Simulation summary

We ran DFT (PBEsol) on the 180° domain wall on (010) in polar orthorhombic (Pca21) Hf0.5Zr0.5O2 (with the tetragonal pattern reversed and the polar layers in register, which is locally Pbca, cations ordered in planes that alternate along c, at -3% biaxial strain across the polar axis) (remark: not checked against measurements) and found that its change in polarization across the wall (with oxygen crossing the cation plane) is 130.2 μC/cm².